{"compound": "(Mg, Sn)-codoped w-GaN with Mg on 25% and Sn on 25% of cation sites", "system": "zero external stress, random alloy modelled by one Ga24Mg12Sn12N48 SQS, no domain walls", "method": "DFT (PBEsol)", "remark": "not checked against measurements; the gap is narrow, which makes responses unsure", "stiffness coefficient C11 [GPa]": 260, "stiffness coefficient C12 [GPa]": 108, "stiffness coefficient C13 [GPa]": 87, "stiffness coefficient C33 [GPa]": 267, "stiffness coefficient C44 [GPa]": 69}
{"compound": "cerium-doped ZrO2 in the polar Pca2_1 phase, Ce on 6.25% of cation sites", "system": "(111)-oriented film, ε = 0% (biaxial), one Zr30Ce2O64 special quasirandom structure, monodomain, x1 along the long cell axis, x3 along P referenced to fluorite", "method": "DFT (PBEsol)", "remark": "not checked against measurements", "stiffness coefficient C11 [GPa]": 352, "stiffness coefficient C22 [GPa]": 371, "stiffness coefficient C33 [GPa]": 360, "stiffness coefficient C23 [GPa]": 128, "stiffness coefficient C13 [GPa]": 113, "stiffness coefficient C12 [GPa]": 144}
{"compound": "polar orthorhombic (Pca21) HfO2 with Lu on 18.8% of the cation sites and compensating vacancies on 4.69% of the O sites", "system": "fully relaxed, one Hf26Lu6O61 special quasirandom structure (SQS), single-domain, x_1 along the long axis and x_3 along P, with P referenced to fluorite", "method": "r2SCAN meta-GGA", "remark": "not checked against measurements; the polar phase is strongly distorted; a more distorted form of the stress-free polar phase is lower", "stiffness coefficient C11 [GPa]": 331, "stiffness coefficient C22 [GPa]": 409, "stiffness coefficient C33 [GPa]": 400, "stiffness coefficient C23 [GPa]": 133, "stiffness coefficient C13 [GPa]": 101, "stiffness coefficient C12 [GPa]": 131}
{"compound": "wurtzite-type Al0.67Sc0.33N with gallium substituted on 16.7% of the cation sites", "system": "(0001) film, +3% biaxial strain, one Al24Sc16Ga8N48 SQS, single-domain", "method": "DFT (PBEsol)", "remark": "not checked against measurements", "stiffness coefficient C11 [GPa]": 268, "stiffness coefficient C12 [GPa]": 131, "stiffness coefficient C13 [GPa]": 124, "stiffness coefficient C33 [GPa]": 135, "stiffness coefficient C44 [GPa]": 110}